With r²SCAN+D4, we obtain for the point defect Ba_La (site 3 of 4) in LaP2 [Cc] (substituted fraction x = 1/8) (remark: doubtful: it includes the strain energy of another functional's geometry) a ΔE_sub of 2.10 eV. Calculations on the point defect Ge_Ga in YCu3Ga2 [P6_3/mmc] (substituted fraction x = 1/12) with DFT (LDA) (remark: doubtful: it includes the strain energy of another functional's geometry) yield a ΔE_sub of -0.20 eV. Calculations on the point defect Sb_Te (site 2 of 3) in ordered Mg0.4Cd0.6Se0.4Te0.6 [Cm] (substituted fraction x = 1/9) with PET-OMat-S (machine-learned potential) yield a ΔE_sub of 1.51 eV. With r²SCAN+D3(BJ), we obtain for I substituting for Cl in a sheet of SbSeCl (1 in 12) a ΔE_sub of 0.47 eV. With DFT-HSE06, we obtain for Zn substituting for Au (5-fold site) in Sr2Au3Ga4Bi [C222] (1 in 9) a ΔE_sub of 0.75 eV. With DFT-PBEsol, we obtain for the point defect Zn_Cu (site 2 of 2) in Cu3VS2Te2 [Cmm2] (substituted fraction x = 1/12) a ΔE_sub of 0.31 eV. With DFT-r2SCAN, we obtain for the point defect S_O in Cu3BiO4 [Pm-3n] (substituted fraction x = 1/16) a ΔE_sub of 1.87 eV. Calculations on the point defect P_S (next to 2 Cr) in LaCrS3 [Pnma] (substituted fraction x = 1/24) with WC (remark: doubtful: it includes the strain energy of another functional's geometry) yield a ΔE_sub of 1.90 eV. With DFT-PBEsol, we obtain for Ta substituting for Ca (site 2 of 2) in CaPd3Si2 [Imm2] (1 in 6) a ΔE_sub of 3.40 eV. Calculations on the point defect S_O in NbO [Pm-3m] (substituted fraction x = 1/12) with r²SCAN+D3(BJ)-ATM yield a ΔE_sub of 4.13 eV. With DFT-r2SCAN, we obtain for Sn substituting for Sb (site 2 of 3) in In5As2Sb3 [Cm] (1 in 9) a ΔE_sub of 0.93 eV. With DFT-r2SCAN, we obtain for the point defect In_Mg (site 2 of 4) in Ca3Mg7Ag4 [C2/m] (substituted fraction x = 1/21) a ΔE_sub of -0.49 eV. With optB88-vdW, we obtain for the point defect Te_Se in ordered Mg0.25Zn0.75Se [P-43m] (substituted fraction x = 1/16) (remark: doubtful: it includes the strain energy of another functional's geometry) a ΔE_sub of 0.83 eV. Calculations on the point defect S_Se (site 4 of 4) in ordered W0.75Mo0.25Se2 [P-6m2] (substituted fraction x = 1/24) with DFT (LDA) (remark: doubtful: it includes the strain energy of another functional's geometry) yield a ΔE_sub of -0.81 eV. With optB88-vdW, we obtain for the point defect Se_Cl in NaO2Cl [C2/c] (substituted fraction x = 1/6) (remark: doubtful: it includes the strain energy of another functional's geometry) a ΔE_sub of -1.04 eV. With DFT-HSE06, we obtain for Sb substituting for Fe in BaLa2FeS5 [I4/mcm] (1 in 4) a ΔE_sub of 3.39 eV.